Calculated properties

[rev-vdW-DF2] NH2 on Cp-precovered Mo(110) (1.7 Cp/nm²), 1.75 nm² cell (remark: this method missed its lab check on clean surfaces; the clean surface's cell may differ in width): ΔE_ads relative to the clean surface (positive = weaker adsorption) = 0.08 eV
[rev-vdW-DF2] NH3 adsorbed on Ru(0001) precovered with 1.3 dmpd per nm², 1.59 nm² cell, dmpd: 2,4-dimethylpentadienyl (remark: this method missed its lab check on clean surfaces; the clean surface's cell may differ in width): ΔE_ads relative to the clean surface (positive = weaker adsorption) = 0.31 eV